[r2SCAN+rVV10] amorphous Al2O3 film surface with an areal OH density of 7.2/nm², reaction [C11H19O2]* + Mo(CO)6 → [C11H19O2]Mo(CO)5* + CO at a full inhibitor layer of 2,2,6,6-tetramethyl-3,5-heptanedione (enol) (bound by Hthd + OH* → C11H19O2* + H2O; 1.8 per nm²), less one molecule per cell,, simulation cell cross-section 1.11 nm² (remark: not checked against measurements; one patch of a glass that a learned potential made; the slab has a lower form): transition-state energy (relative to the separated reactants) = 1.17 eV, activation barrier (from the adsorbed state) = 1.92 eV, reaction energy (from the separated reactants to the adsorbed products) = 0.58 eV, reaction energy (from the separated reactants to the separated products) = 0.80 eV
[r2SCAN+rVV10] amorphous SiO2 with 4.1 OH per nm², reaction O-H* + TiCl4 → O-TiCl3* + HCl at a full inhibitor layer of acetic acid (bound by AcOH + OH* → C2H3O2* + H2O; 3.4 per nm²), less one molecule per cell,, 1.45 nm² cell (remark: not checked against measurements; one patch of a glass that a learned potential made; the slab has a lower form): transition-state energy (relative to the separated reactants) = 0.10 eV, activation barrier (from the adsorbed state) = 0.96 eV, reaction energy (from the separated reactants to the adsorbed products) = -0.50 eV, reaction energy (from the separated reactants to the separated products) = -0.09 eV